First-principles data

compound & case & functional & remark & result \\
\hline
H/Si(100)-(2×1) at 1 ML coverage (one H on each dimerized Si) & band of the antisymmetric deformation of CH3 bonded to C (2 modes per cell) at the reacting site after the step Si-H* + Hf(NEtMe)4 → Si-NEtMe* + HfH(NEtMe)3, 1.2 nm² cell & rev-vdW-DF2 & not checked against measurements; the product may have lower forms & IR intensity per cell with the field normal to the surface 5.3 km/mol \\
α-cristobalite SiO$_2$(101) slab bearing 4.9 single silanols (≡Si-OH) per square nanometer of surface & band of the bend of CH bonded to two C and Ru (mixed with the C-C stretch of CH bonded to two C and Ru; the 4th highest in wavenumber of 5 such; 2 modes per cell) at the reacting site after the step O-H* + RuCp2 → O-Ru(C5H5)* + CpH, 1.6 nm² cell & rev-vdW-DF2 & not checked against measurements; the product may have lower forms & IR intensity per cell with the field normal to the surface 22 km/mol \\
hydroxylated α-Al$_2$O$_3$(0001) (15.3 bridging OH/nm²) & band of the O-H stretch of OH bonded to two Al (the higher in wavenumber of 2 such; one mode per cell) at the reacting site before the step O-H* + SiH3(NSi2H6) → O-SiH3* + disilazane, 1.4 nm² cell & r²SCAN+rVV10 & not checked against measurements & IR intensity per cell with the field normal to the surface 13 km/mol \\
β-Si$_3$N$_4$(0001) functionalized with OH at 6.0/nm² and NH at 6.0/nm² & band of the bend of NH bonded to two Si (mixed with the torsion of OH bonded to Si; bend of OH bonded to Si; the lower in wavenumber of 2 such; 9 modes per cell), 1.5 nm² cell & DFT (PBEsol) & not checked against measurements; rough, from few k-points & IR intensity per cell summed over both in-plane directions 610 km/mol \\
hydroxylated m-HfO$_2$($\bar{1}$11) with 2.3 terminal and 2.3 bridging OH groups per nm² & band of the O-H stretch of OH bonded to two Hf (the lower in wavenumber of 2 such; one mode per cell) at the reacting site after the step O-HfCl3* + H2O → O-HfCl2(OH)* + HCl (earlier: HfCl4 binds at O-H and loses Cl as HCl), 1.3 nm² cell & rev-vdW-DF2 & not checked against measurements; the product may have lower forms & IR intensity per cell with the field normal to the surface 0.6 km/mol \\
H/Ge(100)-(2×1) at 1 ML coverage (one H on each dimerized Ge) & band of the rock of CH3 bonded to C (mixed with the skeletal bend at N bonded to two C and Hf; skeletal bend at Hf bonded to Ge and three N; the 4th highest in wavenumber of 4 such; 2 modes per cell) at the reacting site after the step Ge-H* + Hf(NEtMe)4 → Ge-Hf(NEtMe)3* + HNEtMe, 1.3 nm² cell & DFT (PBEsol) & not checked against measurements; the product may have lower forms & IR intensity per cell with the field normal to the surface 1.5 km/mol \\
hydrogen-terminated 4H-SiC(0001) surface with bilayer-high steps & band of the C-H stretch of CH bonded to three Si (2 modes per cell) at the reacting site before the step H* + H* → H2(g) (at two neighbouring atoms of a step's edge (C-H and C-H); with very narrow terraces), 2.6 nm² cell & DFT (PBEsol) & not checked against measurements; rough, from few k-points & IR intensity per cell summed over both in-plane directions 0.0 km/mol \\